| Compound | Space group | Case | Method | Remark | CBM effective mass [m₀] |
|---|---|---|---|---|---|
| AsB₄P₂Sb | Pm, monoclinic | +1.5% shear strain between [010] and [001] | AM05 | doubtful: the gap is so narrow that the bands may be inverted | 0.31 |